Simulation summary

Task: estimate the result of a mean-field microkinetic model on r2SCAN+rVV10//rev-vdW-DF2 (worse than guessing on published processes) for thermal Ni(CH2CHCH2)Cp/O<sub>3</sub>/H<sub>2</sub> ALD of Ni on Ni(111) (doses: 10 Pa for 2 s then 100 Pa for 10 s then 100 Pa for 10 s, with 5 s purges) (remark: this model missed its lab check; the model has no sink for the precursor's carbon, so any that stays limits growth).
Answer: minimum temperature of the ALD window, scanned from 50 to 400 °C 100 °C

Q: What does a mean-field microkinetic model on rev-vdW-DF2 (worse than guessing on published processes) give for Co(EtCp)2 → O<sub>3</sub> thermal ALD of Co on Co(0001) (doses: 10 Pa for 2 s then 100 Pa for 10 s, with 5 s purges) (remark: this model missed its lab check; the growth of metal is probably false, as such processes give oxides; may miss an oxide, with no Hubbard U; the model has no sink for the precursor's carbon, so any that stays limits growth; saturation is unsure, as dense layers rebuild the surface; rests on which adsorbates are assumed to crowd each other; the precursor may go on decomposing, so the real window may end far lower; the film may be impure)?
A: The minimum temperature of the ALD window, scanned from 50 to 400 °C is 275 °C.